Calculated properties

a single V adatom on Cu(110) was studied in r2SCAN+rVV10 (remark: the adatom is metastable, as it's lower once it enters or rearranges the surface), where its nearest-neighbor Cu distance at the lowest-energy site equals 2.51 Å, its zad − z_top(clean) at the lowest-energy site equals 1.31 Å, its Bader charge at the most stable site equals 0.77 e and its abs(ms) of the adatom from Hirshfeld partitioning, lowest-energy adsorption site equals 3.04 μ_B.